Simulation summary

[r2SCAN+U shifted to the HSE06 gap] Ca2Fe7O11 (C2/m): refractive index n (λ → ∞) = 2.29, high-frequency dielectric constant = 5.23, refractive index at a wavelength of 589 nm = 2.46, static electronic birefringence = 0.068, birefringence at 589 nm = 0.171, direct optical absorption onset E_onset at 1 μm⁻¹ = 1.78 eV
[r2SCAN+rVV10 shifted to the HSE06 gap] orthorhombic Na₂AgCdCl₅ (Cmc2₁): refractive index n (λ → ∞) = 1.75, high-frequency dielectric constant = 3.07, refractive index at a wavelength of 589 nm = 1.78, static electronic birefringence = 0.043, birefringence at 589 nm = 0.048, Abbe number V_d = 37
[r2SCAN+rVV10 shifted to the HSE06 gap] NaAgZrCl6 (P-31c): refractive index n (λ → ∞) = 1.85, high-frequency dielectric constant = 3.41, refractive index at a wavelength of 589 nm = 1.89, static electronic birefringence = 0.030, birefringence at 589 nm = 0.037, Abbe number V_d = 24
[r2SCAN+rVV10 shifted to the HSE06 gap] NaLiHgBr4 (Imma): refractive index n (λ → ∞) = 1.93, high-frequency dielectric constant = 3.72, refractive index at a wavelength of 589 nm = 2.02, static electronic birefringence = 0.038, birefringence at 589 nm = 0.051, Abbe number V_d = 12
[r2SCAN+rVV10 shifted to the HSE06 gap] trigonal Cs₃RbCd₂Br₈ (P-3m1): refractive index n (λ → ∞) = 1.68, high-frequency dielectric constant = 2.84, refractive index at a wavelength of 589 nm = 1.72, static electronic birefringence = 0.056, birefringence at 589 nm = 0.061, Abbe number V_d = 31
[r2SCAN+rVV10 shifted to the HSE06 gap] monoclinic Ag₂HgGeTe₂S₂ (C2): refractive index n (λ → ∞) = 3.11, high-frequency dielectric constant = 9.68, refractive index at a wavelength of 589 nm = 3.38, static electronic birefringence = 0.157, birefringence at 589 nm = 0.461, direct optical absorption onset E_onset at 1 μm⁻¹ = 0.89 eV
[r2SCAN+rVV10 shifted to the HSE06 gap] monoclinic K₂NaSbCl₆ (P2₁/c): refractive index n (λ → ∞) = 1.84, high-frequency dielectric constant = 3.40, refractive index at a wavelength of 589 nm = 1.91, static electronic birefringence = 0.008, birefringence at 589 nm = 0.009, Abbe number V_d = 18
[r2SCAN shifted to the HSE06 gap] triclinic CuZnMo₂O₈ (P1): refractive index n (λ → ∞) = 1.93, high-frequency dielectric constant = 3.71, refractive index at a wavelength of 589 nm = 1.96, static electronic birefringence = 0.040, birefringence at 589 nm = 0.045, Abbe number V_d = 35
[r2SCAN+U+rVV10 shifted to the HSE06 gap] monoclinic RbTi₂Cl₆ (C2/m): refractive index n (λ → ∞) = 2.08, high-frequency dielectric constant = 4.31, refractive index at a wavelength of 589 nm = 1.59, static electronic birefringence = 0.871, birefringence at 589 nm = 0.608, direct optical absorption onset E_onset at 1 μm⁻¹ = 0.99 eV
[r2SCAN+rVV10 shifted to the HSE06 gap] triclinic C₁₀H₁₃ClN₃O₃P (P-1): refractive index n (λ → ∞) = 1.72, high-frequency dielectric constant = 2.95, refractive index at a wavelength of 589 nm = 1.76, static electronic birefringence = 0.326, birefringence at 589 nm = 0.388, Abbe number V_d = 21
[r2SCAN shifted to the HSE06 gap] triclinic Cu₃OF₅ (P-1): refractive index n (λ → ∞) = 2.66, high-frequency dielectric constant = 7.06, refractive index at a wavelength of 589 nm = 2.92, static electronic birefringence = 0.432, birefringence at 589 nm = 1.397, direct optical absorption onset E_onset at 1 μm⁻¹ = 1.49 eV
[r2SCAN+U+rVV10 shifted to the HSE06 gap] monoclinic Mn₅(TeO₃)₄Cl₂ (P2₁/c): refractive index n (λ → ∞) = 2.01, high-frequency dielectric constant = 4.05, refractive index at a wavelength of 589 nm = 2.07, static electronic birefringence = 0.099, birefringence at 589 nm = 0.112, Abbe number V_d = 24
[r2SCAN shifted to the HSE06 gap+SOC] tetragonal Bi₂ScO₄I (P4/mmm): refractive index n (λ → ∞) = 2.53, high-frequency dielectric constant = 6.42, refractive index at a wavelength of 589 nm = 2.76, static electronic birefringence = 0.045, birefringence at 589 nm = 0.088, direct optical absorption onset E_onset at 1 μm⁻¹ = 2.30 eV
[r2SCAN shifted to the HSE06 gap] ilmenite-type ZnGeO₃: refractive index n (λ → ∞) = 1.92, high-frequency dielectric constant = 3.67, refractive index at a wavelength of 589 nm = 1.94, static electronic birefringence = 0.023, birefringence at 589 nm = 0.023, Abbe number V_d = 48
[r2SCAN+rVV10 shifted to the HSE06 gap] orthorhombic Na₂InSn₂Cl₇ (Imm2): refractive index n (λ → ∞) = 2.01, high-frequency dielectric constant = 4.03, refractive index at a wavelength of 589 nm = 2.15, static electronic birefringence = 0.156, birefringence at 589 nm = 0.282, direct optical absorption onset E_onset at 1 μm⁻¹ = 2.68 eV
[r2SCAN shifted to the HSE06 gap] orthorhombic Ca₂CeO₄ (Pbam): refractive index n (λ → ∞) = 1.96, high-frequency dielectric constant = 3.83, refractive index at a wavelength of 589 nm = 2.00, static electronic birefringence = 0.044, birefringence at 589 nm = 0.052, Abbe number V_d = 29
[r2SCAN shifted to the HSE06 gap] rhombohedral RbBiBe₂F₈ (R32): refractive index n (λ → ∞) = 1.49, high-frequency dielectric constant = 2.23, refractive index at a wavelength of 589 nm = 1.51, static electronic birefringence = 0.012, birefringence at 589 nm = 0.012, Abbe number V_d = 58
[r2SCAN shifted to the HSE06 gap] monoclinic RbYHgO₃ (P2₁/m): refractive index n (λ → ∞) = 1.90, high-frequency dielectric constant = 3.62, refractive index at a wavelength of 589 nm = 1.95, static electronic birefringence = 0.264, birefringence at 589 nm = 0.301, Abbe number V_d = 24
[r2SCAN+rVV10 shifted to the HSE06 gap] orthorhombic CsRbPtS₂ (Imm2): refractive index n (λ → ∞) = 2.29, high-frequency dielectric constant = 5.23, refractive index at a wavelength of 589 nm = 2.43, static electronic birefringence = 0.525, birefringence at 589 nm = 0.675, direct optical absorption onset E_onset at 1 μm⁻¹ = 2.95 eV
[r2SCAN+rVV10 shifted to the HSE06 gap] monoclinic RbAuZrTe₃ (P2₁/m): refractive index n (λ → ∞) = 3.18, high-frequency dielectric constant = 10.1, refractive index at a wavelength of 589 nm = 3.56, static electronic birefringence = 0.558, birefringence at 589 nm = 0.869, direct optical absorption onset E_onset at 1 μm⁻¹ = 0.86 eV
[r2SCAN+rVV10 shifted to the HSE06 gap] trigonal KPbTbBr₆ (P-31c): refractive index n (λ → ∞) = 1.88, high-frequency dielectric constant = 3.54, refractive index at a wavelength of 589 nm = 1.94, static electronic birefringence = 0.049, birefringence at 589 nm = 0.058, Abbe number V_d = 22
[r2SCAN shifted to the HSE06 gap] trigonal LaIrSbO₆ (P312): refractive index n (λ → ∞) = 2.25, high-frequency dielectric constant = 5.07, refractive index at a wavelength of 589 nm = 2.24, static electronic birefringence = 0.335, birefringence at 589 nm = 1.366, direct optical absorption onset E_onset at 1 μm⁻¹ = 1.67 eV
[r2SCAN+rVV10 shifted to the HSE06 gap] KTlCu2Cl4 (I222): refractive index n (λ → ∞) = 1.91, high-frequency dielectric constant = 3.66, refractive index at a wavelength of 589 nm = 1.97, static electronic birefringence = 0.012, birefringence at 589 nm = 0.015, Abbe number V_d = 21
[r2SCAN shifted to the HSE06 gap] Cs3Sm(PO4)2 (P-3m1): refractive index n (λ → ∞) = 1.67, high-frequency dielectric constant = 2.80, refractive index at a wavelength of 589 nm = 1.69, static electronic birefringence = 0.023, birefringence at 589 nm = 0.024, Abbe number V_d = 61